DFT results

Compound	Case	Theory	Remark	Result
the reaction MoOCl4* + SiCl3* → MoOCl3* + SiCl4* on Mo/Si-terminated tetragonal MoSi2(110)	-	harmonic transition-state theory on rev-vdW-DF2	this method missed its lab check on barriers	log10 of the forward rate constant in s⁻¹ (200 °C, per site at unit coverages) 5.7; log10 of the forward rate constant in s⁻¹ (300 °C, per site at unit coverages) 6.9; log10 of the forward rate constant in s⁻¹ (400 °C, per site at unit coverages) 7.8; log10 of the backward rate constant in s⁻¹ (300 °C, per site at unit coverages) 4.3
reaction MoO2(acac)2* → MoO2(CH3C(O)CHC(CH2)O)(acac)* + H* on Mo(321) precovered with 5.4 CO per nm²	1.67 nm² cell, acac: acetylacetonate	harmonic transition-state theory on optB88-vdW//rev-vdW-DF2	the same calculation in rev-vdW-DF2 missed its lab check on clean surfaces' barriers; the surface itself rearranges; the layer rearranges into a higher form than its reference, and a lower one may exist; may be too fast, as any rise to the separated fragments isn't counted	log10 of the forward rate constant in s⁻¹ (200 °C) 2.9; log10 of the forward rate constant in s⁻¹ (300 °C) 4.6; log10 of the forward rate constant in s⁻¹ (400 °C) 5.9; log10 of the reaction probability per collision from the gas (300 °C, if the layer doesn't block it) 0.0
reaction CoCp(CO)2* → Co(CO)2* + (Cp)* on Si-terminated CoSi2(111) precovered with 5.4 CH3 per nm²	simulation cell of 1.49 nm² in the surface plane	harmonic transition-state theory on rev-vdW-DF2	this method missed its lab check on clean surfaces' barriers; the surface itself rearranges; may be too fast, as any rise to the separated fragments isn't counted; DFT didn't follow the whole path	log10 of the forward rate constant in s⁻¹ (200 °C) 11.0; log10 of the forward rate constant in s⁻¹ (300 °C) 11.6; log10 of the forward rate constant in s⁻¹ (400 °C) 12.0; log10 of the reaction probability per collision from the gas (300 °C, if the layer doesn't block it) 0.0
Si3H8* → SiH3SiH2SiH2* + H* on the Si-terminated NiSi2(111) surface with 1.7 PF3/nm² preadsorbed	simulation cell of 1.15 nm² in the surface plane	harmonic transition-state theory on r2SCAN+rVV10//rev-vdW-DF2	the same calculation in rev-vdW-DF2 missed its lab check on clean surfaces' barriers; only an estimate, as no saddle converged	log10 of the forward rate constant in s⁻¹ (200 °C) 5.8; log10 of the forward rate constant in s⁻¹ (300 °C) 6.9; log10 of the forward rate constant in s⁻¹ (400 °C) 7.7; log10 of the reaction probability per collision from the gas (300 °C, if the layer doesn't block it) -4.9
(CH3)2NNH2* dissociating to N(CH3)2* + NH2* on Ir(111) carrying 1.9 preadsorbed (Cp) per square nanometre	simulation cell of 1.61 nm² in the surface plane	harmonic transition-state theory on optB88-vdW//rev-vdW-DF2	the same calculation in rev-vdW-DF2 missed its lab check on clean surfaces' barriers; the layer has a lower arrangement that the search missed; may be too fast, as any rise to the separated fragments isn't counted	log10 of the forward rate constant in s⁻¹ (200 °C) 9.9; log10 of the forward rate constant in s⁻¹ (300 °C) 10.4; log10 of the forward rate constant in s⁻¹ (400 °C) 10.7
SiH3I* dissociation to SiH3* and I* on NiSi(010) with mixed Ni/Si termination (indexed with b < a < c)	-	harmonic transition-state theory on optB88-vdW//rev-vdW-DF2	the same calculation in rev-vdW-DF2 missed its lab check on barriers; it probably has a faster way to split	log10 of the forward rate constant in s⁻¹ (200 °C) 12.3; log10 of the forward rate constant in s⁻¹ (300 °C) 12.4; log10 of the forward rate constant in s⁻¹ (400 °C) 12.4; log10 of the reaction probability per collision from the gas (300 °C) 0.0
the reaction Ti(N(CH3)2)2Cl2* → Ti(N(CH3)2)2Cl* + Cl* on Al-terminated Al3Ti(110) precovered with 2.9 CH3CH(CH2)CH3 per nm²	1.4 nm² cell	harmonic transition-state theory on rev-vdW-DF2	this method missed its lab check on clean surfaces' barriers; the layer rearranges into a higher form than its reference, and a lower one may exist; the barrier may be too high, as the path starts above the reactants' lowest state; the search may have missed a lower arrangement of the layer; may be too fast, as any rise to the separated fragments isn't counted	log10 of the forward rate constant in s⁻¹ (200 °C) 7.2; log10 of the forward rate constant in s⁻¹ (300 °C) 8.5; log10 of the forward rate constant in s⁻¹ (400 °C) 9.4
MoO2I* → MoOI* + O* on the Si-terminated Mo5Si3(110) surface	-	harmonic transition-state theory on r2SCAN+rVV10//rev-vdW-DF2	the same calculation in rev-vdW-DF2 missed its lab check on barriers; the saddle has no imaginary mode on a rigid slab	log10 of the forward rate constant in s⁻¹ (200 °C) 7.4; log10 of the forward rate constant in s⁻¹ (300 °C) 8.5; log10 of the forward rate constant in s⁻¹ (400 °C) 9.2; log10 of the backward rate constant in s⁻¹ (300 °C, per site at unit coverages) 4.2
the reaction ZrCp2Cl2* → ZrCpCl2* + (Cp)* on Al-terminated D023-ZrAl3(110)	-	harmonic transition-state theory on RPBE//rev-vdW-DF2	DFT didn't follow the whole path	log10 of the forward rate constant in s⁻¹ (200 °C) 1.4; log10 of the forward rate constant in s⁻¹ (300 °C) 3.5; log10 of the forward rate constant in s⁻¹ (400 °C) 5.1; log10 of the backward rate constant in s⁻¹ (300 °C, per site at unit coverages) 1.3; log10 of the reaction probability per collision from the gas (300 °C) -14.2
the reaction Ru(C2H5)Cp(CO)2* → Ru(C2H4)Cp(CO)2* + H* on Ru(10-15) precovered with 1.8 (Cp) per nm²	1.69 nm² cell	harmonic transition-state theory on r2SCAN+rVV10//rev-vdW-DF2	the same calculation in rev-vdW-DF2 missed its lab check on clean surfaces' barriers; the barrier may be far too high, as the path may not begin at the reactant's lowest pose; may be too fast, as any rise to the separated fragments isn't counted	log10 of the forward rate constant in s⁻¹ (200 °C) 2.7; log10 of the forward rate constant in s⁻¹ (300 °C) 4.4; log10 of the forward rate constant in s⁻¹ (400 °C) 5.6; log10 of the reaction probability per collision from the gas (300 °C, if the layer doesn't block it) 0.0
cyclo[CCH2CHCHCCHCHCH]* + O* → cyclo[CCHCHCHCCHCHCH]* + OH* on Rh(100)	-	harmonic transition-state theory on optB88-vdW//rev-vdW-DF2	the same calculation in rev-vdW-DF2 missed its lab check on barriers	log10 of the forward rate constant in s⁻¹ (200 °C, per site at unit coverages) 4.4; log10 of the forward rate constant in s⁻¹ (300 °C, per site at unit coverages) 5.9; log10 of the forward rate constant in s⁻¹ (400 °C, per site at unit coverages) 7.0; log10 of the backward rate constant in s⁻¹ (300 °C, per site at unit coverages) 4.8
reaction Si2Cl6* → 2 SiCl3* on Ni-terminated δ-Ni2Si(100) (axes b < a < c) precovered with 3.8 Cl per nm²	simulation cell of 1.05 nm² in the surface plane	harmonic transition-state theory on rev-vdW-DF2	this method missed its lab check on clean surfaces' barriers; the layer rearranges into a higher form than its reference, and a lower one may exist; the barrier may be too high, as the path starts above the reactants' lowest state; the surface itself rearranges; only an estimate, as no saddle converged; may be too fast, as any rise to the separated fragments isn't counted	log10 of the forward rate constant in s⁻¹ (200 °C) 6.6; log10 of the forward rate constant in s⁻¹ (300 °C) 7.5; log10 of the forward rate constant in s⁻¹ (400 °C) 8.1
reaction Cu(cyclo[CCHCHCHCH])(P(CH3)3)* → Cu(P(CH3)3)* + cyclo[CCHCHCHCH]* on Al/Cu-terminated θ-CuAl2(101)	-	harmonic transition-state theory on RPBE//rev-vdW-DF2	-	log10 of the forward rate constant in s⁻¹ (200 °C) 9.6; log10 of the forward rate constant in s⁻¹ (300 °C) 10.0; log10 of the forward rate constant in s⁻¹ (400 °C) 10.3; log10 of the backward rate constant in s⁻¹ (300 °C, per site at unit coverages) 7.5
CoH(PF3)4* → CoH(PF3)3* + PF3* over CoSi(100) terminated by Co and Si, Cl precoverage 6.4 nm⁻²	simulation cell of 1.56 nm² in the surface plane	harmonic transition-state theory on optB88-vdW//rev-vdW-DF2	the same calculation in rev-vdW-DF2 missed its lab check on clean surfaces' barriers; may be too fast, as any rise to the separated fragments isn't counted	log10 of the forward rate constant in s⁻¹ (200 °C) 0.2; log10 of the forward rate constant in s⁻¹ (300 °C) 2.4; log10 of the forward rate constant in s⁻¹ (400 °C) 4.0; log10 of the reaction probability per collision from the gas (300 °C, if the layer doesn't block it) -9.3
reaction AlH(CH3)2Cl* + Cu* → AlH(CH3)Cl* + Cu(CH3)* on Al/Cu-terminated η2-CuAl(001) (axes b < c < a)	-	harmonic transition-state theory on optB88-vdW//rev-vdW-DF2	the same calculation in rev-vdW-DF2 missed its lab check on barriers; the saddle is only one stage's, and another may be higher; DFT didn't follow the whole path	log10 of the forward rate constant in s⁻¹ (200 °C, per site at unit coverages) 3.0; log10 of the forward rate constant in s⁻¹ (300 °C, per site at unit coverages) 4.6; log10 of the forward rate constant in s⁻¹ (400 °C, per site at unit coverages) 5.7; log10 of the backward rate constant in s⁻¹ (300 °C, per site at unit coverages) 2.4
the reaction NbF5* → NbF4* + F* on Si-terminated NbSi2(10-12) precovered with 13.7 F per nm²	1.53 nm² cell	harmonic transition-state theory on rev-vdW-DF2	this method missed its lab check on clean surfaces' barriers; the surface itself rearranges; an adsorbed state may be short-lived; it may split as it lands; the layer rearranges into a higher form than its reference, and a lower one may exist; may include a further rebuilding of the surface; no saddle, and the path may rise further; may be too fast, as any rise to the separated fragments isn't counted	log10 of the forward rate constant in s⁻¹ (200 °C) -19.6; log10 of the forward rate constant in s⁻¹ (300 °C) -14.5; log10 of the forward rate constant in s⁻¹ (400 °C) -10.9